DFT results

Crystal  Space group  System  Method  Remark  Result
hexagonal BN  -  O–B complex (ON–BN), at the measured lattice, charge 0, spin 1/2, about C1 symmetry, nucleus: B with 3 B at 1.55 to 1.58 Å, part of the defect and with the most spin  HSE06  in a test radical the isotropic part was over 25% off the all-electron value  isotropic hyperfine parameter a for ¹¹B 30.7 MHz; axial part b of the boron-11 hyperfine tensor (where A∥ = a + 2b) 24.3 MHz
amorphous multicomponent oxide with In, Ga and Zn cations in a mole ratio of 10:1:1  -  O atom (bonded to 2 In and 1 Ga; 2.85 Å from the defect) at interstitial H (charge -1; as H on metal; nearest metals In at 1.8 Å, Ga at 2.3 Å, In at 2.9 Å, In at 2.9 Å and In at 3.7 Å)  LAK on r²SCAN geometries  such values missed their lab check; a learned potential made the glass; usually not the lowest form at this charge  ¹⁷O quadrupole coupling C_Q (eQV_zz/h) -4.00 MHz
hexagonal La$_2$O$_3$  -  H–Sr complex (H$_\text{i}$–Sr$_\text{La}$), charge 0, C1 symmetry, local vibrational mode: the 2nd highest of 3, a bend or wag of H across its bond to O  RPBE at r²SCAN's lattice  -  harmonic frequency 1121 1/cm
ZrSSe/PtSe$_2$ van der Waals bilayer in AbC CbA stacking, upper ZrSSe layer with S facing PtSe$_2$, Se facing vacuum and Zr in between  -  sites lettered from the bottom, anions in capitals, strained to a common lattice  HSE06-D3(BJ) on r²SCAN+rVV10 geometries  not checked against measurements; sensitive to the layer spacing, which this method didn't relax  energy referenced to the AbC AcB stacking order 114.05 meV per unit cell
interstitial O$_2$ in amorphous Ga-Zn-O (Ga:Zn = 5:1)  -  mean over sites beside voids  DD-PBE0  a learned potential made the glass; not checked against measurements, and a related check on crystals missed  (0/2−) CTL below the CBM 1.54 eV; (0/−) CTL below the CBM 1.66 eV; (−/2−) CTL below the CBM 1.42 eV
Ir(acac)(CO)2 adsorbed on Ir(111) precovered with 23.0 B per nm²  -  1.61 nm² cell, acac: acetylacetonate  RPBE//rev-vdW-DF2  the same calculation in rev-vdW-DF2 missed its lab check on clean surfaces; the layer has a lower arrangement that the search missed; the search may have missed a lower arrangement of the layer  adsorption energy (negative values indicate binding) -0.58 eV
Al3Ti  I4/mmm  free-standing 1.06 nm diameter [001] nanowire, D022 structure, 48 atoms per repeat, as Al36Ti12  r2SCAN  partly reconstructed from the ideal cut; magnetic here, unlike the bulk, perhaps spuriously; functionals differ widely on its moments; another spin state competes  N(E$_F$) 0.414 states/(eV atom)
gas-phase ligand-exchange reaction SnHCl$_3$ + AlH$_3$ → SnH$_2$Cl$_2$ + AlH$_2$Cl  -  -  ωB97X-D3(BJ)  -  newly formed Sn–H bond distance in product 1 1.69 Å; Sn–H Mayer bond order in the first product (new bond) 0.93; Hirshfeld partial charge on the Sn atom of the first product 0.52 e; interatomic distance R(Al-Cl) of the newly created bond in the second product 2.10 Å; Al-Cl Mayer BO (bond formed, product 2) 1.18; Hirshfeld (stockholder) charge on the second product's Al atom 0.52 e
cubic zirconium nitride (ZrN)  Fm$\bar{3}$m, cubic  Rh impurity, rich limits set by the pure elements or spontaneous vacancies, ignoring other compounds  optB86b-vdW on r²SCAN geometries  the same calculation in r2SCAN missed its lab check  activation energy for Zr-vacancy-mediated diffusion at equilibrium under Zr-rich conditions, referenced to the most stable site 7.26 eV; equilibrium E$_a$ for N-vacancy-assisted diffusion from the ground-state site, Zr-rich 3.30 eV; equilibrium E$_a$ for Zr-vacancy-assisted diffusion from the ground-state site, N-rich 2.59 eV; activation energy for N-vacancy-mediated diffusion at equilibrium under N-rich conditions, referenced to the most stable site 9.91 eV
the sublimation 1/2 Al2(CH2SiMe3)4(OiPr)2(s) → AlC11H29OSi2(g) (CH2SiMe3 has SMILES C[Si](C)(C)[CH2-])  -  molecular crystal, space group P-1, 2 formula units per primitive cell, hypothetical packing copied from the In analogue  rev-vdW-DF2  this method missed its lab check on differences between like compounds; this functional's sublimation energies depend on the pseudopotentials  static sublimation energy without vibrational contributions 193.7 kJ/mol; sublimation enthalpy at 298 K from the static energy with a −2RT correction 188.7 kJ/mol
TiN(001)/a-HfO$_2$/TiN(001) stack with an interstitial H  -  6.5 Å from the electrode's outer plane at interface 1, in the amorphous HfO2, 8.6×10¹³ per cm²  HSE06  one site in one model; includes a wider rearrangement of the stack; only one void was searched; not checked against measurements  E$_f$(E$_F$,electrode) relative to molecular H$_2$ -0.16 eV
α-Al2O3  R-3c  interstitial Au, charge 0, spin 1/2, about C1 symmetry, nucleus: Al with 5 O at 1.77 to 1.99 Å, 2.41 Å from the atom with the most spin  HSE06  this charge is never the stable one; the isotropic part lacks core polarization  ²⁷Al isotropic hyperfine coupling constant 68.9 MHz; b(²⁷Al) = (A$_∥$ − A$_{iso}$)/2 4.54 MHz
O-site N near the a-SiO$_2$/a-InGaZnO$_4$ interface  -  0.8 Å into the amorphous InGaZnO4 from interface 1, at a site bonded to 1 Ga + 1 In + 1 Si  r2SCAN  one site in one model; a metastable level in HSE06; the glass itself may hold the carrier; the same calculation in HSE06 missed its lab check  0/-1 CTL referenced to the VBM of amorphous InGaZnO$_4$ 1.38 eV
Ni(Me-amd)2 adsorbed on Al-terminated Ni2Al3(10-11)  -  Me-amd: N,N'-dimethylacetamidinate  rev-vdW-DF2  some starts fell apart, so it may be short-lived  shortest Ni–Al bond length between adsorbate and surface 2.31 Å; shortest N–Al bond length between adsorbate and surface 2.01 Å; longest C–N bond in the adsorbed species 1.49 Å; internal C-C bond length of the adsorbate 1.51 Å; longest Ni–N bond in the adsorbed species 2.18 Å
Ga-Zn-O in the amorphous phase (Ga:Zn at. ratio 2:1)  -  Ga atom (bonded to 4 O; 3.80 Å from the defect) at interstitial H (charge +1; as a hydroxyl; nearest metals Zn at 2.3 Å, Ga at 2.4 Å, Zn at 2.8 Å, Ga at 3.0 Å and Ga at 3.1 Å)  r2SCAN  not checked against measurements; a learned potential made the glass; without the cell's charged background, about 0.2 eV higher per unit of positive charge; with the core hole its sign may differ  ΔE$_B$(Ga 1s, initial state) with respect to the pristine-film Ga average 0.79 eV; ΔE$_B$(Ga 1s, initial state) with respect to the same site in the defect-free cell 0.04 eV
β-Si$_3$N$_4$(0001) with respective NH$_2$ and NH surface densities of 6.0 and 6.0 nm⁻²  -  reaction N-H* + SiH2Me2 → N-SiHMe2* + H2 (first ligand exchange), 1.50 nm² cell  HSE06-D3(BJ)//r²SCAN+rVV10  -  post-reaction slab LUMO (vs. vacuum, any volatile product removed) -0.77 eV
Pb on Al sites at the Σ9 (221)[1$\bar{1}$0] STGB in fcc Al  -  one Pb atom per 0.48 nm² of boundary, pulled along its normal at 0 K with the lateral lattice held, 80-site bicrystal 5.6 Å across at its narrowest with boundaries 14 Å apart  r2SCAN  not checked against measurements; the boundary with Pb gave way in part first, so it may depend much on the loading steps  change in ideal tensile strength relative to the clean grain boundary -41.5 %
amorphous multicomponent oxide with In, Ga and Zn cations in a mole ratio of 2:1:2  -  O atom (neighbours Ga at 1.83 Å (which has 4 O), Ga at 1.93 Å (5 O), In at 2.30 Å (5 O), In at 2.58 Å (7 O)), defect-free, quenched sample 5  r2SCAN  not checked against measurements; a learned potential made the glass  ΔE$_B$(O 1s, initial state) with respect to the pristine-film O average 0.23 eV
SiH$_2$I$_2$* → SiHI$_2$* + H*, Co/Si-terminated CoSi(100), 2.6 acac nm⁻² precoverage  -  1.56 nm² cell, acac: acetylacetonate  harmonic transition-state theory on r²SCAN+rVV10//rev-vdW-DF2  the same calculation in rev-vdW-DF2 missed its lab check on clean surfaces' barriers; it may split as it lands; the slab's lower magnetic state isn't used  decadic logarithm of the forward rate coefficient in s⁻¹ at 200 °C 11.4; decadic logarithm of the forward rate coefficient in s⁻¹ at 300 °C 11.8; decadic logarithm of the forward rate coefficient in s⁻¹ at 400 °C 12.0
unsupported 8-cation-layer Hf$_{0.5}$Zr$_{0.5}$O$_2$ (100) slab cleaved from the tetragonal P42/nmc phase  -  indexed on a 3.6 × 3.6 × 5.2 Å cell, Hf and Zr in alternate planes, with 3 H2O taken up on each face per 37 Å² cell  LDA on r²SCAN+rVV10 geometries  the same calculation in r2SCAN+rVV10 missed its lab check; the bare film is only metastable; it may have no barrier to the lower form; only metastable  adsorption energy per H$_2$O relative to the bare film (negative if favorable) -1.812 eV
cubic O$_3$Y$_2$  Ia$\bar{3}$, cubic  vacancy–Si complex (VY–SiY), in its lowest form at each charge  r2SCAN  not checked against measurements  lowest principal value of the force dipole tensor at defect charge q = -2, Fermi level at the top of the valence band (positive when it dilates the crystal) -8.9 eV; intermediate principal value of the force dipole tensor (elastic dipole, positive for dilation of the crystal) in the -2 charge state, E$_F$ at the valence band top -1.4 eV; largest principal elastic dipole component, q = -2, Fermi level referenced to and set at the VBM (positive sign for lattice dilation) 0.3 eV
bare Ru(0001) surface  -  B atom (bonded to 3 C, and to 3 Ru of the surface) of intact adsorbed BMe3, coverage 0.99 per nm²  PBEsol ΔSCF on r²SCAN+rVV10 geometries  not checked against measurements  core-level B 1s binding-energy shift (relative to B bonded to 3 C in gaseous BMe3, after adding the adsorbate-free surface's work function) -2.03 eV
amorphous In-Ga oxide (In:Ga = 2:1)  -  O atom (bonded to 4 In; 3.47 Å from the defect) at interstitial H (charge -1; as a hydroxyl; nearest metals In at 2.6 Å, In at 2.8 Å, In at 2.8 Å, In at 2.8 Å and Ga at 2.8 Å)  LAK on r²SCAN geometries  such values missed their lab check; a learned potential made the glass; metals trap two of the electrons, and in HSE06 such forms are almost never as stable as charge +1; includes a lasting rearrangement of the glass  ¹⁷O quadrupole coupling C_Q (eQV_zz/h) 3.51 MHz
TaC  Fm-3m  I trapped at a vacancy of C, I next to 6 Ta and 12 C  PBEsol on rescaled r²SCAN geometries  not checked against measurements; the small cell strains the interstitial, raising its energy; the small cell strains the trapped impurity, raising its energy  binding energy of interstitial iodine to the vacancy excluding ZPE (positive for attraction) 5.35 eV; trapping energy of interstitial iodine at the vacancy (positive if trapping is favourable, including r2SCAN zero-point energy) 5.35 eV